DFT results

## V_Al near the SiO2/Al0.25Ga0.75N interface on the polar faces of Al0.25Ga0.75N, 1.4-Å depth in Al0.25Ga0.75N relative to interface 2, (000-1) (N-polar) Al0.25Ga0.75N face adjoining SiO2, bonded to 4 N atoms
TASK results
remark: one site in one model; the same calculation in HSE06 missed its lab check
transition level above valence band of Al0.25Ga0.75N (-1/-2): 1.69 eV
transition level above valence band of Al0.25Ga0.75N (-2/-3): 2.57 eV

## a Ga vacancy near the interface of Si3N4 on the polar faces of Al0.25Ga0.75N, 0.7 Å into the Al0.25Ga0.75N from interface 1, the metal face, (0001), of Al0.25Ga0.75N against Si3N4, at a site bonded to 4 N
r2SCAN results
remark: one site in one model; a metastable level in HSE06; includes a wider rearrangement of the stack; the same calculation in HSE06 missed its lab check
transition level above valence band of Al0.25Ga0.75N (+1/0): 1.63 eV